First-principles data

NF3 (I-43m) by BSE on r²SCAN -> fluorine K-edge XANES linear dichroic signal 0.00 Mb, BSE depth of the lowest-energy F K-edge XAS peak below the CBM 8.8 eV